Formula & Symmetry & System & Functional & Result \\
\hline
TiSi2C3 & I-4m2, No. 119 & ε_biax = +2% in the (001) plane, all other strains zero & PET-OMat-S (machine-learned potential) & strain energy 11.52 meV atom⁻¹; average of the two in-plane principal stresses (tension taken as positive) 7.738 GPa \\
TiRu3O8 & C2/m, No. 12 & -3% [001] uniaxial strain & MACE-MPA-0 (machine-learned potential) & strain energy 2.878 meV atom⁻¹; σ_uniaxial (tensile > 0) -2.711 GPa \\
Ga2AlAs3 & I-4m2 & +3% biaxial strain in the (001) plane, other dimensions held & PBEsol+D3(BJ) & strain energy 20.02 meV atom⁻¹; average of the two in-plane principal stresses (tension taken as positive) 4.506 GPa \\
CdSnPAs & R3m, No. 160 & uniaxial [0001] strain of -2.4%, laterally clamped & PET-OMat-S (machine-learned potential) & strain energy 3.808 meV atom⁻¹; σ_uniaxial (tensile > 0) -1.833 GPa \\